Simulation summary

r²SCAN+rVV10 run on K2BeSe2 (Ibam) finished: Wulff shape elongation = 1.11, equilibrium crystal shape (ECS) flatness = 1.18, percentage area of the main crystallographic form in the equilibrium habit = 26 %, Wulff-averaged surface energy = 0.344 J/m2, nanoparticle formation energy (size 5 nm) = -1.168 eV per atom, Wulff crystal sphericity = 0.91
r2SCAN meta-GGA run on HfTi5N6 (hafnium titanium nitride) (C2/m) finished: volume per atom = 9.9 Å³/atom
HSE06+D3 run on Ba12Ga3O5 (barium gallium oxide) (Ia-3d) finished: volume per atom = 32.2 Å³/atom
HSE06 hybrid DFT run on AgVF6 (silver vanadium fluoride) (C2/m) finished: calculated band gap = 2.84 eV
HSE06 hybrid DFT run on praseodymium orthotantalate (P21/c) (remark: 4f levels left out) finished: calculated band gap = 5.18 eV
r2SCAN meta-GGA run on Ni3Ir2 intermetallic (R-3m) finished: average energy of a set of vacancies = 1.71 eV
r²SCAN+rVV10 run on La2AlSb4 (lanthanum aluminum antimonide) (P-4m2), (101) surface plane finished: surface energy = 0.87 J/m2
r²SCAN+rVV10 run on tricadmium silicate(101) surface (P4/nmm) finished: semilocal electron affinity χ = E_vac − E_C = 4.80 eV, depth of the valence band maximum below the vacuum level in semilocal DFT = 6.33 eV
r2SCAN meta-GGA run on YBi15O24 (Pm) finished: D_calc = 8.78 g/cm³, decomposition energy ΔE_d (compound minus competing phases) = 34 meV atom⁻¹, crystal binding energy relative to isolated atoms = 4.08 eV per atom
r²SCAN+rVV10 run on cubic zirconium trialuminide(111) surface finished: E_vac − E_F = 4.45 eV [experiment: ZrAl3 (phase not stated): work function 3.31 eV (1400 K, approximate)]
r2SCAN meta-GGA run on KGdSe4 (potassium gadolinium selenide) (P4/nbm) finished: shear modulus of elasticity = 23 GPa, E-modulus = 56 GPa
DFT (PBEsol) run on D019 WIr3(10-13) surface (P63/mmc) finished: surface energy = 3.37 J/m2